Simulation summary

BaV4O8 (space group C2/m); r2SCAN meta-GGA; largest local spin magnetic moment μ_spin 1.770 Bohr magnetons
LiSrTiH6 (space group F-43m), uniaxial strain ε = -3% along [111]; DFT (PBEsol); largest local spin magnetic moment μ_spin 0.640 Bohr magnetons; energy difference ΔE with respect to the unstrained lattice 1.267 meV atom⁻¹; applied uniaxial stress (σ > 0 for tension) -0.594 GPa
Re11MnC4 (space group Amm2); DFT (PBE); largest local spin magnetic moment μ_spin 0.010 Bohr magnetons
spinel CoGa2O4, uniaxially strained by +2% along [110], zero transverse strain; revPBE; largest local spin magnetic moment μ_spin 2.623 Bohr magnetons
antifluorite K2ReBr6, (001)-plane biaxial strain: +2.4%, cell clamped out of plane; DFT (PBE) (remark: not the ground state); largest local spin magnetic moment μ_spin 2.356 Bohr magnetons; energy difference ΔE with respect to the unstrained lattice 2.339 meV atom⁻¹; average in-plane stress (tensile positive) 0.489 GPa
LuCrB3C (space group Pbam); DFT (PBE); largest local spin magnetic moment μ_spin 0.000 Bohr magnetons
TlInVO4 (space group P-3m1); PBE+U; largest local spin magnetic moment μ_spin 0.000 Bohr magnetons
CaCo2Ga3 (space group Cmcm); DFT (PBE); largest local spin magnetic moment μ_spin 0.000 Bohr magnetons
Ni2SbVO6 (space group R3); PBE+U; largest local spin magnetic moment μ_spin 1.880 Bohr magnetons
NaFeO2 (space group C2/m); AM05; largest local spin magnetic moment μ_spin 3.781 Bohr magnetons; vs lab value: NaFeO2 (β, Pna21): ordered moment 4.2 μB (for Fe, 290 K)
FeI2O6 (space group P21); PBE+U; largest local spin magnetic moment μ_spin 3.750 Bohr magnetons
WVSeTe3 (space group P3m1), fixed WMoSeTe3 cell; optB88-vdW; largest local spin magnetic moment μ_spin 0.974 Bohr magnetons
ZrVCo (space group Amm2); DFT (PBE); largest local spin magnetic moment μ_spin 0.000 Bohr magnetons
NaTmO2 (space group I41/amd), (001)-plane biaxial strain: +3%, cell clamped out of plane; DFT (PBE); largest local spin magnetic moment μ_spin 1.808 Bohr magnetons; energy difference ΔE with respect to the unstrained lattice 19.16 meV atom⁻¹; average in-plane stress (tensile positive) 7.223 GPa
YMn2NbO6 (space group P21/c); r2SCAN meta-GGA; largest local spin magnetic moment μ_spin 4.500 Bohr magnetons
H4CoO2BrCl (space group Cm), spins alternating (001) planes; LDA+U (remark: doubtful); largest local spin magnetic moment μ_spin 2.627 Bohr magnetons